r2SCAN+rVV10 run on TaN/o-Hf0.5Zr0.5O2/TaN stack in short circuit ((001)-oriented Pca2_1 film, Ta-terminated (111) electrodes), 8 cation planes thick, ordered alloy, rock-salt TaN strained to fit the film, abrupt single-domain model, polarization counted from cubic fluorite, with 1 O added for each outermost cation at its top interface, polarized away from the top interface, planes counted from the interface that the polarization points away from (remark: not checked against measurements) finished: average cation Bader charge in cation layer 1 = 2.63 e, average cation Bader charge in cation layer 2 = 2.67 e, average cation Bader charge in cation layer 3 = 2.67 e, average cation Bader charge in cation layer 4 = 2.67 e, average cation Bader charge in cation layer 5 = 2.67 e, average cation Bader charge in cation layer 6 = 2.67 e
r2SCAN+rVV10 run on TaC(110)/FE-Hf0.5Zr0.5O2(001) (Pca2_1)/TaC(110) junction at zero bias (short circuit), 8 cation layers, ordered alloy, rock-salt TaC pseudomorphic to the film, abrupt, single domain, P = 0 for cubic fluorite, layers numbered from the interface the polarization points away from (remark: not checked against measurements) finished: average cation Bader charge in cation layer 1 = 2.56 e, average cation Bader charge in cation layer 2 = 2.66 e, average cation Bader charge in cation layer 3 = 2.67 e, average cation Bader charge in cation layer 4 = 2.67 e, average cation Bader charge in cation layer 5 = 2.67 e, average cation Bader charge in cation layer 6 = 2.66 e
r2SCAN+rVV10 run on a shorted capacitor of polar (Pca21) HfO2 (111) between Ru(0001) electrodes, 6 cation planes thick, hcp Ru strained to fit the film, abrupt single-domain model, polarization counted from cubic fluorite, polarized from bottom to top, with one O vacancy just under cation plane 6 from the bottom (by its place in the cubic fluorite), on a site that is fourfold in the bulk, one per 45 Å², neutral cell, planes counted from the interface that the polarization points away from (remark: not checked against measurements; the vacancy moved to another sort of site, and these values are for that one) finished: average cation Bader charge in cation layer 1 = 2.57 e, average cation Bader charge in cation layer 2 = 2.66 e, average cation Bader charge in cation layer 3 = 2.66 e, average cation Bader charge in cation layer 4 = 2.66 e, average cation Bader charge in cation layer 5 = 2.66 e, average cation Bader charge in cation layer 6 = 2.41 e
r2SCAN+rVV10 run on TiC/o-ZrO2/TiC stack in short circuit ((001)-oriented Pca2_1 film, C-terminated (111) electrodes), 8 cation planes thick, rock-salt TiC strained to fit the film, single domain, polarization counted from cubic fluorite, polarity named as it started, planes counted from the interface that the polarization points away from (remark: not checked against measurements; the film didn't stay uniform, so its phase and any polarization are only the starting ones; an electrode reconstructed; an interface reacted) finished: average cation Bader charge in cation layer 1 = 2.59 e, average cation Bader charge in cation layer 2 = 2.68 e, average cation Bader charge in cation layer 3 = 2.68 e, average cation Bader charge in cation layer 4 = 2.68 e, average cation Bader charge in cation layer 5 = 2.68 e, average cation Bader charge in cation layer 6 = 2.68 e
r2SCAN+rVV10 run on wurtzite AlN(0001) capacitor with short-circuited W(110) electrodes, 8 cation planes thick, bcc W strained to fit the film, abrupt single-domain model, polarized from bottom to top, with one N vacancy in the layer of cation plane 4 from the bottom, one per 42 Å², neutral cell, planes counted from the interface that the polarization points away from (remark: not checked against measurements) finished: average cation Bader charge in cation layer 1 = 2.39 e, average cation Bader charge in cation layer 2 = 2.40 e, average cation Bader charge in cation layer 3 = 2.36 e, average cation Bader charge in cation layer 4 = 2.10 e, average cation Bader charge in cation layer 5 = 2.39 e, average cation Bader charge in cation layer 6 = 2.39 e
r2SCAN+rVV10 run on short-circuited Ru(0001)/Pca2_1-Hf0.5Zr0.5O2(111)/Ru(0001) heterostructure, 6 cation planes thick, ordered alloy, hcp Ru strained to fit the film, abrupt single-domain model, polarization counted from cubic fluorite, with V in place of all the outermost cations and 1/2 O added for each outermost cation at its top interface, polarized away from the top interface, planes counted from the interface that the polarization points away from (remark: not checked against measurements) finished: average cation Bader charge in cation layer 1 = 2.18 e, average cation Bader charge in cation layer 2 = 2.67 e, average cation Bader charge in cation layer 3 = 2.67 e, average cation Bader charge in cation layer 4 = 2.67 e, average cation Bader charge in cation layer 5 = 2.67 e, average cation Bader charge in cation layer 6 = 2.53 e
r2SCAN+rVV10 run on a shorted capacitor of wurtzite Al0.75Y0.25N (0001) between Co(0001) electrodes, 8 cation planes thick, ordered alloy with zigzag chains of the rarer cation, hcp Co strained to fit the film, abrupt single-domain model, planes counted from the interface that the polarization points away from (remark: not checked against measurements) finished: average cation Bader charge in cation layer 1 = 2.27 e, average cation Bader charge in cation layer 2 = 2.28 e, average cation Bader charge in cation layer 3 = 2.28 e, average cation Bader charge in cation layer 4 = 2.28 e, average cation Bader charge in cation layer 5 = 2.28 e, average cation Bader charge in cation layer 6 = 2.28 e
r2SCAN+rVV10 run on RuAl(110)/FE-ZrO2(001) (Pca2_1)/RuAl(110) junction at zero bias (short circuit), 8 cation planes thick, CsCl-type RuAl strained to fit the film, abrupt single-domain model, polarization counted from cubic fluorite, polarized from bottom to top, with one O moved from the film's outermost layer into the electrode at the bottom interface, one per 80 Å², neutral cell, planes counted from the interface that the polarization points away from (remark: not checked against measurements) finished: average cation Bader charge in cation layer 1 = 2.47 e, average cation Bader charge in cation layer 2 = 2.68 e, average cation Bader charge in cation layer 3 = 2.68 e, average cation Bader charge in cation layer 4 = 2.68 e, average cation Bader charge in cation layer 5 = 2.68 e, average cation Bader charge in cation layer 6 = 2.68 e